{"compound": "O_i in amorphous InGaZnO4 generated with a cooling rate of 270 K/ps", "system": "at a site where it rests at charge 0 as a peroxide ion, with O bonded to Zn at 1.91 Å, Ga at 2.05 Å, and O bonded to Ga at 1.98 Å, Zn at 1.99 Å", "method": "r²SCAN", "remark": "a learned potential made the glass; not checked against measurements, and a related check on crystals missed; a single hole may be bound too weakly; one site in one model", "effective U of the defect [eV]": 0.33}
{"compound": "a C dangling bond (backed by three Si) near the interface of SiO2 on the polar faces of 4H-SiC (model 3)", "system": "1.0 Å into the 4H-SiC from interface 2, the C face, (000-1), of 4H-SiC against SiO2", "method": "HSE06", "remark": "one site in one model; this method failed its lab check", "effective Hubbard correlation energy U of the defect at charge 0 [eV]": 2.01}
{"compound": "near-interfacial V_Si center in a SiO2-on-Si(110) stack", "system": "4.7 Å into Si from interface 1, 4-fold Si-coordinated site", "method": "TASK", "remark": "one site in one model; the same calculation in HSE06 missed its lab check", "effective Hubbard correlation energy U of the defect at charge -1 [eV]": 0.22}